Computed values

| formula | space group | functional | result |
|---|---|---|---|
| Al5P3As2 | R3m, #160 | PBE+D3(BJ) | electron effective mass m* 0.33 m0 |
| GeSi5 | I-4m2, #119 | r2SCAN | volume 20.5 Å³ per atom |